Crystal	Symmetry	Case	Functional	Remark	Result
α-silicon nitride	P31c	$\mathrm{Al_{Si}}$ (site 1 of 2), 1 in 12	PW91	doubtful: it includes the strain energy of another functional's geometry	substitution energy 1.46 eV
orthorhombic SnGe	Pmna	-	DFT-r2SCAN	-	calculated bandgap energy 0.00 eV
O3-NaCoO2	R-3m	-	DFT-PBEsol	-	mean atomic volume 9.3 A^3/atom
TiTaRu2	P4/mmm	(110) surface, 4.3 Å film	DFT-PBE	doubtful: it includes the strain energy of another functional's geometry	surface energy per unit area 2.20 J m-2
trigonal YAlN$_{2}$(11$\bar{2}$0) slab	P3m1	3.4 Å film	DFT-PBE	-	CBM depth below vacuum 1.91 eV
lanthanum tritelluride	-	$\mathrm{P_{Te}}$ (5-fold site) in a sheet, 1 in 24	DFT-PBE	doubtful	vacuum work function 5.05 eV
Hf2CoNi3Si4	Cm	(010) surface, 5.6 Å film	DFT-PBEsol	doubtful: the cell's symmetry or starting geometry may have kept it from a lower structure	average nearest-neighbor distance 2.311 Å; film thickness (nucleus to nucleus) 4.167 Å; shortest interatomic contact 2.150 Å
2H-tungsten ditelluride	-	two-dimensional (2D) nanosheet, 1 layer	rVV10	-	IP 4.76 eV
cubic NaHgH$_{3}$	Pm$\bar{3}$m	-	WC	-	mean atomic volume 12.1 A^3/atom
rhombohedral Na$_{3}$Au$_{3}$Sb$_{2}$	R$\bar{3}$m	-	r2SCAN+D4	doubtful: it includes the strain energy of another functional's geometry	formation energy per atom -0.40 eV/atom
hexagonal CoCu	P$\bar{6}$m2	-	DFT-PBEsol	-	average DOS within approximately ±0.2 eV of the Fermi level 1.035 states/eV per atom; average band velocity magnitude at E$_{F}$ 3.121 10⁵ m/s; electron spin polarization in an energy window around E$_{F}$ -67.29 %; max. atomic spin moment m$_{s}$ 1.619 μB; Hill shear modulus 72.78 GPa; Young's modulus (Voigt–Reuss–Hill average) 194.2 GPa
2H-MoTe2	P63/mmc	sheet, 1 layer	r2SCAN+rVV10	-	cleavage energy E$_{cl}$ 0.36 J m-2
manganese phosphide	-	(100)-oriented film, about 8 Å thick	DFT-HSE06	-	net magnetic moment μ 1.52 μB/atom
monoclinic Al$_{2}$PAs	Cm	$\mathrm{Sn_{As}}$ (site 3 of 3), 8.33% Sn	PBEsol0	doubtful	calculated width of the largest electronic gap close to E$_{F}$ 1.306 eV; total spin moment per cell 1 μB
L12 Fe$_{3}$Ge(111) slab	-	6.2 Å film	DFT-PBE	doubtful	average DOS within approximately ±0.2 eV of the Fermi level 0.637 states/eV per atom; electron spin polarization in an energy window around E$_{F}$ -23.40 %
RbNaH2O2	Pm	N substituting for O (5-fold site), under +1% of biaxial strain in the (001) plane (on the ordered crystal's own axes), 1 in 12	DFT-PBE	-	total spin moment per cell 1 μB; max. atomic spin moment m$_{s}$ 0.230 μB
Fe2CoNi	P4/mmm	(110) surface, 4.0 Å film	BLYP	doubtful: it includes the strain energy of another functional's geometry	surface energy per unit area 1.46 J m-2
rhombohedral silver indium telluride(11$\bar{2}$0) slab	R3m	4.4 Å film	DFT-PBEsol	-	IP 4.71 eV
trigonal HfZr$_{2}$CN$_{2}$(10$\bar{1}$0) slab	P$\bar{3}$m1	8.4 Å film	DFT-PBE	-	vacuum work function 3.58 eV
Si5CGe4	Imm2	(100) surface, 3.7 Å film	DFT-PBEsol	-	surface energy per unit area 0.92 J m-2
Na5InSe2S2	P21	-	DFT-PBE	doubtful: it includes the strain energy of another functional's geometry	formation energy per atom -1.01 eV/atom
In4Sb3As	P-43m	neutral As vacancy, 32-atom cell, from the pure elements	PET-OMat-S (machine-learned potential)	-	ΔE$_{f}$ 2.26 eV
CaZn2Sb2	P-3m1	(10-11) surface, 13.8 Å film	optB86b-vdW	doubtful: it includes the strain energy of another functional's geometry	surface energy per unit area 0.46 J m-2
trigonal InGaSb$_{2}$	P3m1	$\mathrm{H_{i}}$ (q = 0), 36-atom cell, from the pure elements	DFT-PBEsol	doubtful	ΔE$_{f}$ 1.01 eV